Relaxed structures from a DFT study of interstitial Be at the B core of the 30° Shockley partial in BAs (F-43m)

They can include metastable forms and reference structures, such as a clean host or a free molecule. Learned potentials proposed many of the starting structures, and made any amorphous part.

The defect in the dipole's cell (As288B288Be, charge +2), relaxed in r2SCAN:
577
Lattice="18.0959 -16.6167 0.8433 17.1672 16.6167 -0.6945 0 0 13.5337" pbc="T T T"
As 10.55 7.946 -0.267
B 12.525 8.631 -0.171
B 24.258 8.636 -0.203
As 12.541 10.715 -0.155
B 14.577 3.105 -0.052
As 14.525 5.177 -0.112
As 20.398 5.179 -0.086
B 16.481 5.865 -0.089
B 22.337 5.875 -0.128
As 16.462 7.938 -0.106
As 22.317 7.938 -0.141
B 18.417 8.625 -0.1
As 18.422 10.698 -0.08
B 14.516 11.395 -0.095
B 20.374 11.384 -0.097
As 18.51 2.414 -0.011
B 20.447 3.11 -0.035
As 14.567 13.472 -0.028
As 20.4 13.456 -0.044
B 16.541 14.17 -0.003
As 16.664 -0.35 0.095
B 12.798 0.334 0.082
B 18.596 0.342 0.078
B 22.659 -2.409 0.229
As 10.905 -0.384 0.155
B 10.939 -2.469 0.259
As 24.705 -5.867 0.379
B 9.05 -5.299 0.405
As 9.051 -3.279 0.399
As 26.677 -3.057 0.404
As 7.089 -5.936 0.503
B 26.674 -5.155 0.467
B 5.173 -2.471 0.607
B 28.691 -2.443 0.678
As 5.226 -0.37 0.739
As 28.917 -0.413 0.83
B 3.343 0.355 0.823
As 34.772 -0.353 0.962
B 32.843 0.349 1.02
As 3.546 2.437 1.006
B 5.55 3.112 1.082
As 5.594 5.19 1.158
B 29.134 3.214 1.275
As 29.146 5.256 1.314
B 7.579 5.852 1.322
As 27.208 2.557 1.424
B 9.562 8.656 1.392
As 9.647 2.365 1.501
As 11.562 5.169 1.496
B 25.258 5.901 1.456
As 13.514 7.943 1.537
As 25.242 7.955 1.461
B 11.607 3.091 1.567
B 23.372 3.122 1.598
As 17.469 5.175 1.613
As 23.325 5.19 1.552
B 13.527 5.864 1.558
B 19.416 5.864 1.604
As 19.394 7.933 1.588
B 15.478 8.629 1.58
B 21.341 8.621 1.56
As 15.49 10.707 1.601
As 21.339 10.685 1.576
B 17.452 11.394 1.619
As 8.093 -0.562 1.747
As 25.436 -0.305 1.736
B 21.543 0.348 1.741
B 27.324 0.536 1.656
As 15.575 2.413 1.666
As 21.441 2.42 1.657
B 17.52 3.104 1.666
As 17.494 13.47 1.68
B 19.452 14.164 1.672
B 17.743 -13.472 1.843
As 13.747 -0.36 1.808
As 19.605 -0.349 1.772
B 9.904 0.314 1.813
B 15.678 0.342 1.776
As 15.783 -14.171 1.862
As 17.798 -11.398 1.91
B 19.761 -10.711 1.925
B 15.87 -7.939 1.948
As 15.852 -5.871 1.938
B 17.8 -5.182 1.927
As 17.753 -3.111 1.878
B 13.839 -2.431 1.89
B 19.7 -2.42 1.877
B 13.922 -10.689 1.956
As 13.924 -8.627 1.979
As 19.78 -8.634 1.953
B 21.746 -7.95 1.995
As 21.738 -5.87 1.978
B 11.946 -5.209 1.994
B 23.704 -5.177 2.038
As 11.913 -3.141 1.953
As 23.671 -3.095 1.969
B 25.637 -2.366 2.014
As 25.691 -8.666 2.141
B 10.024 -7.978 2.082
As 10.014 -5.928 2.089
B 8.068 -2.567 2.08
As 27.668 -5.861 2.208
B 6.116 -5.252 2.215
As 6.127 -3.2 2.25
B 29.651 -5.193 2.367
As 29.688 -3.107 2.427
B 6.345 0.319 2.408
B 31.699 -2.439 2.508
As 2.384 -0.359 2.494
B 0.463 0.353 2.541
As 31.868 -0.362 2.679
Be 29.797 0.363 2.722
As 6.554 2.386 2.767
As 30.055 2.526 2.959
B 28.174 5.919 3.041
B 8.577 3.028 3.095
As 8.577 5.136 3.059
As 26.223 5.255 3.142
As 10.55 7.948 3.117
B 27.58 0.473 3.244
B 26.24 3.218 3.159
B 10.553 5.85 3.152
As 22.32 7.936 3.239
B 12.524 8.633 3.211
B 24.265 8.628 3.175
As 12.538 10.72 3.229
As 12.619 2.402 3.308
As 24.342 2.443 3.3
B 14.573 3.101 3.332
B 20.454 3.106 3.344
As 14.523 5.175 3.27
As 20.403 5.176 3.295
B 16.48 5.864 3.293
B 22.345 5.872 3.252
As 16.462 7.938 3.275
B 18.418 8.626 3.281
As 18.425 10.699 3.3
B 14.513 11.399 3.293
B 20.379 11.387 3.283
As 20.415 13.46 3.334
B 24.417 0.365 3.416
As 18.516 2.414 3.368
As 14.559 13.479 3.362
B 16.532 14.171 3.385
As 18.701 -14.173 3.524
B 20.676 -13.475 3.547
As 16.681 -0.35 3.472
As 22.503 -0.342 3.463
B 12.741 0.333 3.485
B 18.615 0.342 3.453
B 14.836 -13.438 3.575
As 14.886 -11.377 3.635
As 20.733 -11.402 3.618
B 16.834 -10.695 3.611
As 16.846 -8.626 3.637
B 18.8 -7.942 3.64
As 18.786 -5.87 3.628
B 14.87 -5.188 3.63
As 14.827 -3.119 3.584
As 20.696 -3.112 3.594
B 10.925 -2.457 3.646
B 16.764 -2.422 3.558
B 22.648 -2.411 3.617
As 10.809 -0.392 3.559
B 22.709 -10.724 3.68
As 11.004 -8.65 3.75
As 22.731 -8.642 3.703
B 12.946 -7.95 3.684
As 12.931 -5.887 3.675
B 20.742 -5.184 3.65
B 24.704 -7.958 3.8
As 24.705 -5.863 3.767
B 9.026 -5.235 3.792
As 9.013 -3.169 3.79
As 26.676 -3.04 3.815
As 7.087 -5.931 3.884
B 26.677 -5.147 3.857
B 5.203 -2.476 3.985
As 5.342 -0.389 4.095
B 28.704 -2.447 4.152
B 3.414 0.345 4.175
As 34.743 -0.353 4.362
B 32.811 0.359 4.413
As 3.559 2.431 4.38
B 5.558 3.106 4.453
As 5.598 5.187 4.536
As 28.933 -0.42 4.611
B 27.114 0.538 4.743
B 29.135 3.234 4.682
As 29.14 5.268 4.725
B 7.582 5.851 4.703
B 9.563 8.656 4.776
As 9.622 2.355 4.89
As 27.208 2.574 4.851
As 11.557 5.163 4.88
As 23.319 5.193 4.942
B 13.525 5.859 4.941
B 25.252 5.909 4.86
As 13.514 7.939 4.918
As 25.239 7.96 4.853
B 21.34 8.619 4.941
As 15.579 2.413 5.045
As 21.433 2.42 5.048
B 11.595 3.081 4.952
B 17.523 3.104 5.046
B 23.359 3.127 4.991
As 17.47 5.175 4.993
B 19.417 5.864 4.984
As 19.394 7.932 4.969
B 15.479 8.625 4.961
As 15.494 10.703 4.982
As 21.336 10.682 4.959
B 17.457 11.392 4.999
B 19.461 14.164 5.048
B 15.69 0.341 5.145
B 21.522 0.348 5.146
As 17.503 13.468 5.057
As 15.78 -14.167 5.245
B 17.742 -13.47 5.229
As 13.765 -0.359 5.171
As 19.593 -0.349 5.167
As 25.379 -0.315 5.17
B 9.798 0.302 5.249
As 17.797 -11.396 5.294
B 13.921 -10.685 5.347
B 19.76 -10.709 5.31
As 19.779 -8.634 5.337
B 15.869 -7.938 5.334
As 15.851 -5.871 5.323
B 17.798 -5.182 5.312
As 11.917 -3.142 5.329
As 17.751 -3.112 5.264
B 13.842 -2.431 5.268
B 19.696 -2.421 5.264
As 13.923 -8.625 5.367
B 21.744 -7.95 5.38
As 21.735 -5.872 5.363
B 11.947 -5.209 5.372
B 23.699 -5.178 5.425
As 23.661 -3.099 5.359
B 25.622 -2.371 5.423
As 25.693 -8.666 5.524
B 10.023 -7.978 5.455
As 10.016 -5.93 5.451
B 8.042 -2.561 5.546
As 27.67 -5.861 5.597
B 6.111 -5.258 5.601
As 6.114 -3.209 5.648
B 29.659 -5.212 5.764
B 6.234 0.337 5.847
As 29.699 -3.136 5.852
B 31.691 -2.436 5.907
As 8.035 -0.557 5.91
As 2.416 -0.359 5.851
B 0.497 0.356 5.903
As 31.837 -0.342 6.106
As 6.529 2.398 6.161
B 29.912 0.412 6.267
As 30.049 2.487 6.339
As 8.573 5.138 6.444
B 28.166 5.935 6.438
B 8.567 3.033 6.482
As 26.225 5.242 6.542
B 10.551 5.848 6.536
As 10.552 7.944 6.5
B 26.236 3.182 6.582
B 22.336 5.877 6.637
As 22.316 7.939 6.622
B 12.529 8.624 6.596
B 24.257 8.638 6.557
As 12.549 10.704 6.615
As 12.629 2.403 6.686
As 24.329 2.448 6.69
B 14.579 3.104 6.712
B 20.445 3.11 6.73
As 14.526 5.175 6.652
As 20.397 5.179 6.679
B 16.482 5.864 6.675
As 16.463 7.937 6.658
B 18.418 8.624 6.664
As 18.424 10.696 6.684
B 14.523 11.392 6.673
B 20.375 11.384 6.666
As 14.577 13.47 6.74
As 20.402 13.455 6.72
B 12.8 0.333 6.848
B 18.596 0.343 6.841
B 24.423 0.377 6.831
As 18.509 2.414 6.753
B 16.551 14.167 6.763
As 18.714 -14.173 6.902
B 20.686 -13.476 6.923
B 16.758 -2.422 6.943
As 10.906 -0.385 6.921
As 16.664 -0.35 6.859
As 22.506 -0.34 6.864
B 14.839 -13.461 6.965
As 14.879 -11.39 7.021
As 20.738 -11.403 6.998
B 16.831 -10.704 6.996
As 16.843 -8.632 7.021
B 18.798 -7.945 7.025
As 18.784 -5.872 7.012
B 14.866 -5.186 7.014
B 20.739 -5.185 7.035
As 14.822 -3.117 6.968
As 20.692 -3.112 6.98
B 10.939 -2.469 7.025
B 22.642 -2.412 7.007
B 22.713 -10.727 7.061
As 10.995 -8.632 7.141
As 22.733 -8.642 7.086
B 12.942 -7.945 7.071
As 12.925 -5.883 7.06
B 24.706 -7.956 7.183
As 24.707 -5.86 7.151
B 9.05 -5.299 7.17
B 26.681 -5.139 7.243
As 9.051 -3.279 7.164
As 26.684 -3.028 7.203
As 7.088 -5.934 7.265
B 5.175 -2.472 7.37
B 28.709 -2.378 7.531
As 5.229 -0.37 7.5
B 3.346 0.356 7.585
As 34.792 -0.355 7.728
B 32.882 0.356 7.78
As 3.548 2.437 7.771
B 5.552 3.113 7.847
As 28.866 -0.292 7.925
As 5.595 5.19 7.924
B 29.117 3.198 8.073
As 29.14 5.247 8.101
B 7.58 5.852 8.088
B 25.239 5.937 8.234
As 25.232 7.978 8.231
B 9.566 8.654 8.157
As 9.648 2.365 8.267
As 27.181 2.537 8.276
B 11.608 3.089 8.333
As 11.564 5.167 8.262
As 23.313 5.203 8.324
B 13.53 5.859 8.324
As 13.518 7.934 8.302
B 15.482 8.624 8.345
B 21.34 8.623 8.325
As 21.339 10.686 8.341
As 15.574 2.413 8.432
As 21.425 2.424 8.43
B 17.519 3.105 8.432
B 23.348 3.138 8.375
As 17.468 5.176 8.379
B 19.415 5.866 8.369
As 19.393 7.934 8.354
As 15.497 10.701 8.367
B 17.458 11.391 8.385
As 17.503 13.465 8.446
B 19.459 14.163 8.437
As 8.093 -0.561 8.51
As 19.584 -0.348 8.547
B 15.679 0.342 8.543
B 21.505 0.351 8.527
As 15.805 -14.17 8.624
B 17.757 -13.469 8.609
As 17.749 -3.113 8.647
B 19.691 -2.421 8.647
As 13.748 -0.359 8.574
As 25.388 -0.298 8.553
B 9.904 0.314 8.578
As 17.803 -11.397 8.677
B 13.917 -10.692 8.73
B 19.763 -10.71 8.692
As 13.921 -8.629 8.749
As 19.78 -8.635 8.72
B 15.867 -7.941 8.717
As 15.85 -5.873 8.706
As 21.736 -5.873 8.746
B 17.796 -5.184 8.695
As 11.913 -3.139 8.72
As 23.662 -3.098 8.742
B 13.839 -2.43 8.657
B 21.744 -7.951 8.762
B 11.945 -5.205 8.762
B 23.698 -5.177 8.808
B 8.067 -2.566 8.845
B 25.616 -2.362 8.801
As 25.694 -8.665 8.908
B 10.019 -7.967 8.855
As 10.013 -5.921 8.858
B 27.165 0.578 8.941
As 27.678 -5.864 8.974
B 6.115 -5.251 8.98
As 6.127 -3.199 9.015
B 29.665 -5.205 9.132
As 29.713 -3.124 9.2
B 6.345 0.319 9.174
B 31.715 -2.444 9.277
As 2.398 -0.36 9.258
B 0.486 0.353 9.304
As 31.924 -0.358 9.442
B 30.048 0.352 9.507
As 6.554 2.386 9.534
As 30.091 2.455 9.694
As 8.577 5.135 9.825
B 28.168 5.932 9.81
B 8.577 3.027 9.861
B 26.209 3.295 9.921
As 26.206 5.3 9.912
B 10.553 5.848 9.918
As 10.553 7.943 9.882
B 24.259 8.642 9.946
As 14.524 5.174 10.039
B 22.336 5.881 10.022
As 16.463 7.937 10.044
As 22.316 7.943 10.008
B 12.529 8.624 9.975
B 18.418 8.625 10.049
As 12.548 10.704 9.99
As 12.619 2.402 10.075
As 18.51 2.416 10.138
As 24.326 2.46 10.063
B 14.573 3.101 10.1
B 20.445 3.112 10.115
As 20.397 5.181 10.064
B 16.48 5.863 10.061
As 18.427 10.698 10.069
B 14.521 11.391 10.057
B 20.38 11.386 10.051
As 14.573 13.467 10.124
As 20.416 13.459 10.103
B 16.545 14.166 10.15
As 16.675 -0.349 10.244
As 22.475 -0.338 10.244
B 18.604 0.344 10.227
B 24.364 0.369 10.187
As 18.712 -14.174 10.29
B 14.856 -13.462 10.338
B 20.683 -13.474 10.314
B 16.761 -2.422 10.327
As 10.808 -0.391 10.326
B 12.741 0.334 10.252
As 14.886 -11.392 10.4
As 20.736 -11.402 10.385
B 16.834 -10.703 10.378
B 22.711 -10.723 10.447
As 16.844 -8.631 10.404
B 18.798 -7.945 10.407
As 12.931 -5.884 10.442
As 18.784 -5.873 10.395
B 14.87 -5.187 10.397
B 20.738 -5.186 10.417
As 14.826 -3.118 10.352
As 20.691 -3.113 10.362
B 10.925 -2.455 10.413
B 22.638 -2.409 10.387
As 11.004 -8.641 10.519
As 22.733 -8.64 10.469
B 12.946 -7.945 10.452
As 24.712 -5.86 10.531
B 24.707 -7.956 10.565
B 9.024 -5.229 10.561
B 26.689 -5.146 10.618
As 9.012 -3.164 10.558
As 26.703 -3.04 10.564
As 7.084 -5.922 10.653
B 5.205 -2.477 10.754
B 27.241 0.566 10.771
B 28.743 -2.402 10.874
As 5.344 -0.39 10.864
B 3.417 0.344 10.945
As 34.777 -0.356 11.125
As 29.019 -0.328 11.112
As 3.561 2.43 11.149
B 32.867 0.35 11.168
B 5.558 3.105 11.221
As 5.598 5.187 11.303
B 29.143 3.197 11.409
As 27.222 2.517 11.489
As 29.15 5.244 11.468
B 7.582 5.85 11.469
B 9.564 8.652 11.54
As 11.557 5.163 11.648
B 25.244 5.932 11.625
As 25.235 7.975 11.624
As 9.621 2.355 11.658
B 11.594 3.081 11.719
As 23.316 5.202 11.708
B 13.525 5.859 11.71
As 13.514 7.938 11.687
As 19.392 7.934 11.739
B 15.48 8.624 11.73
B 21.338 8.621 11.712
As 21.335 10.683 11.729
As 25.537 -0.287 11.797
As 15.577 2.414 11.814
As 21.428 2.424 11.815
B 17.52 3.105 11.816
B 23.352 3.135 11.752
As 17.468 5.176 11.763
B 19.415 5.866 11.754
As 15.494 10.701 11.75
B 17.457 11.391 11.769
As 17.503 13.466 11.827
B 19.462 14.163 11.818
As 13.763 -0.358 11.94
As 19.587 -0.348 11.941
B 15.687 0.342 11.915
B 21.512 0.351 11.916
As 15.8 -14.173 12.008
B 17.753 -13.47 11.996
As 17.75 -3.112 12.032
B 13.842 -2.43 12.035
B 19.694 -2.42 12.032
B 9.797 0.302 12.017
As 17.801 -11.397 12.06
B 13.922 -10.69 12.106
B 19.762 -10.708 12.077
As 13.924 -8.629 12.131
As 19.781 -8.633 12.103
B 15.869 -7.94 12.1
B 21.746 -7.948 12.145
As 15.851 -5.872 12.09
As 21.74 -5.868 12.127
B 11.947 -5.207 12.139
B 17.798 -5.183 12.079
As 11.916 -3.14 12.096
As 23.678 -3.087 12.113
B 10.021 -7.97 12.22
As 10.015 -5.924 12.218
B 23.707 -5.172 12.186
B 25.645 -2.356 12.152
As 25.694 -8.668 12.29
B 8.041 -2.56 12.316
As 27.673 -5.868 12.355
B 6.11 -5.256 12.372
As 6.113 -3.207 12.418
B 29.662 -5.216 12.508
As 29.706 -3.147 12.566
As 2.417 -0.36 12.625
B 6.233 0.337 12.617
B 31.698 -2.444 12.659
As 8.034 -0.557 12.68
B 0.498 0.352 12.675
As 31.862 -0.352 12.824
B 29.945 0.374 12.821
As 6.528 2.398 12.929
As 30.053 2.456 13.071
B 8.566 3.033 13.25
As 8.572 5.138 13.212
B 28.174 5.928 13.18
B 26.262 3.154 13.252
As 26.239 5.223 13.272
B 10.55 5.85 13.304
As 24.351 2.445 13.428
B 24.508 0.383 13.508
As 12.628 2.403 13.455
As 22.556 -0.339 13.597
As 18.712 -14.174 13.671
B 14.836 -13.471 13.719
B 20.685 -13.478 13.693
As 14.822 -3.117 13.736
As 20.702 -3.108 13.742
B 16.759 -2.422 13.71
As 14.879 -11.396 13.782
As 20.737 -11.404 13.765
B 16.831 -10.706 13.76
B 22.712 -10.728 13.828
As 16.844 -8.632 13.787
B 12.944 -7.947 13.833
B 18.8 -7.944 13.79
As 12.926 -5.884 13.825
As 18.787 -5.87 13.778
B 14.867 -5.186 13.781
B 20.745 -5.182 13.799
As 10.998 -8.637 13.896
As 22.732 -8.644 13.851
B 24.704 -7.961 13.948
